Calculated properties

crystal; system; functional; remark; result
RuAl (CsCl prototype), Σ5 (310)[001] symmetric tilt GB, Mo on Al site; one solute atom per 0.84 nm²; PBEsol; not checked against measurements; solute segregation energy to the energetically preferred site from a substitutional site in bulk RuAl (negative if bound) 0.36 eV
Al substituting for Ru at the metastable form of the coincidence interface of RuAl(110) with O-terminated α-quartz SiO2(0001); substituting on the most compressed Ru site, one antisite atom per 1.26 nm², matched at 10:6 surface cells, rotated by 0°, SiO2 strained by 1.1% and -1%; r2SCAN; "not checked against measurements; an idealized interface, with no sites tried inside the SiO2; the partner has distorted; the clean interface may be only metastable; may not be fully relaxed; the host has moments that may be an artifact; the interface was relaxed in a higher electronic state"; E_seg relative to a substitutional site in bulk RuAl (negative if bound) 0.16 eV